DFT results

| Crystal | System | Theory | Remark | Result |
|---|---|---|---|---|
| Si0.5Ge0.5(100), with OH on each dimer's Si and H on its Ge, on alternate sides of the row | etch step (*Ge)2(*GeH)Si(OH) + HCl(g) → (*Ge)2(*GeH)SiCl + H2O(g) (HCl replacing OH), at the Si that starts bonded to O at 1.66, Ge at 2.39, Ge at 2.39 and Ge at 2.46 Å, whose 1.66 Å bond breaks, 1.22 nm² cell | HSE06-D3(BJ)//r²SCAN+rVV10 | its k-points omit Γ, so the gap may be too wide; one random arrangement of the alloy | vacuum-referenced energy of the slab's lowest unoccupied state after reaction and desorption of any volatile product -3.25 eV |
| β-Si3N4(0001) terminated with 6.0 NH2 and 6.0 NH groups per nm² | reaction N-SiH3* + N → N-SiH2* + NH (hydrogen abstraction by a radical; following N-H* + SiH3(NiPr2) → N-SiH3* + HNiPr2; the grafted Si is bonded to one NH of the surface), cell area 1.50 nm² | HSE06-D3(BJ)//r²SCAN+rVV10 | - | E_LUMO − E_vac of the slab after reaction, with any gaseous byproduct removed -2.01 eV |
| germanium (100) surface in the 2×1 reconstruction with one chlorine atom at each end of every dimer | etch step (*Ge)2(*GeCl)GeCl + HF(g) → (*Ge)2(*GeCl)GeF + HCl(g) (HF replacing Cl), cell area 1.28 nm² | r²SCAN+rVV10 | its k-points omit Γ, so the gap may be too wide | vacuum-referenced energy of the slab's lowest unoccupied state after reaction and desorption of any volatile product -5.17 eV |
| non-crystalline SiO2 with free OH at an areal density of 1.4 nm⁻² | etch step (*O)3Si(OH) + HF(g) + HF(g) → (*O)2SiF(OH) + *OH + HF(g) (HF breaking the Si-O back bond, with a second HF as the proton's relay), reaction site: Si, initial bonds to O: 1.62, 1.63, 1.65 and 1.66 Å, bond broken: 1.66 Å, cell area: 1.45 nm² | HSE06-D3(BJ)//r²SCAN+rVV10 | one patch of a glass that a learned potential made; one site of one small amorphous model; the surface is metastable, as it has a lower form | vacuum-referenced energy of the slab's lowest unoccupied state after reaction and desorption of any volatile product -1.56 eV |
| slab of Si(110) whose top-layer atoms are each capped with one H | etch step (*Si)(*SiH)2SiH + HF(g) → (*Si)(*SiH)2SiF + H2(g) (HF replacing H), cell area 1.25 nm² | HSE06-D3(BJ)//r²SCAN+rVV10 | its k-points omit Γ, so the gap may be too wide | vacuum-referenced energy of the slab's lowest unoccupied state after reaction and desorption of any volatile product -3.18 eV |